Computed values

At the GGA-PBEsol level, Hg5SSe4 in I4/mmm shows a density of states within about 0.2 eV of the Fermi energy of 0.472 states/eV per atom.